- MgPSe3 in R-3, #148, atomically thin sheet, 2L: HSEsol ionization potential 6.6 eV
- K5P2Rb (11-20) in P3m1, #156, 11.3-Å-thick slab: DFT (PBEsol) ionization potential 2.3 eV
- CoPTe (010) in Pca21, #29, 5.8-Å-thick slab: DFT (PBEsol) ionization potential 4.8 eV
- AsNaS2 (001) in C2/c, #15, 5.5-Å-thick slab: r2SCAN meta-GGA ionization potential 5.4 eV
- MoSSe3W in Pm, #6, atomically thin sheet, 1-layer-thick film: rev-vdW-DF2 (remark: doubtful) ionization potential 5.7 eV
- AlO6TaZr (100) in P42nm, #102, 4.7-Å-thick slab: HSE06 hybrid DFT ionization potential 8.7 eV
- BaSrTe2 in P4/mmm, (110) surface, 6.8 Å film: MS0 ionization potential 4.6 eV
- B2Ba2CdO6 (100) in C2/m, #12, 8.5-Å-thick slab: HSE06 hybrid DFT ionization potential 5.1 eV
- CuNaTe3Zr (100) in Pnma, #62, 14.7-Å-thick slab: r²SCAN+D3(BJ) ionization potential 3.6 eV
- CsSSe2V (100) in P-1, #2, 10.9-Å-thick slab: r²SCAN+rVV10 ionization potential 3.8 eV
- F6In2Ti (010) in C2/m, #12, 3.8-Å-thick slab: HSE06 hybrid DFT ionization potential 7.2 eV
- CdHgSSe in Pmn21, (100) surface, 10.6 Å film: HSE06 hybrid DFT ionization potential 6.2 eV
- Cs2I3K (10-10) in P-3m1, #164, 13.6-Å-thick slab: rVV10 ionization potential 5.3 eV
- F3InMn (100) in Ama2, #40, 4.1-Å-thick slab: DFT (PBEsol) (remark: not the ground state) ionization potential 5.3 eV
- GeSi (100) in Pmma, #51, 7.8 Å slab, dangling bonds saturated with H: r2SCAN meta-GGA ionization potential 4.7 eV
- CdMg2S3 (010) in Fdd2, #43, 18.1-Å-thick slab: DFT (PBEsol) ionization potential 6.4 eV
- SeZn (100) in Pmmn, #59, 4.0-Å-thick slab: DFT (PBEsol) ionization potential 6.1 eV [experimental value: SeZn (F-43m): ionisation energy 6.76 eV]
- orthorhombic InLiS2 (100), 3.4-Å-thick slab: r2SCAN meta-GGA ionization potential 6.4 eV
- Ag2CdS3SiTe (010) in Cm, #8, 15.7-Å-thick slab: DFT (PBEsol) ionization potential 5.7 eV
- CdS2Zn, slab cut parallel to the (110) plane, ~10 Å thick ({21-30} of the parent hexagonal lattice), outermost S replaced by Te: HSE06 hybrid DFT ionization potential 6.0 eV
- Br3Rh in C2/m, #12, atomically thin sheet, 2L: DFT-LDA ionization potential 6.0 eV
- AsGa2InN2 (11-20) in P3m1, #156, 7.1-Å-thick slab: r2SCAN meta-GGA ionization potential 5.2 eV
- Li2Ba2ThS5 in C2/m, (010) surface, 8.4 Å film: DFT (PBEsol) ionization potential 4.7 eV
- Ca2Cl5Rb (100) in Immm, #71, 8.4-Å-thick slab: r2SCAN meta-GGA ionization potential 7.0 eV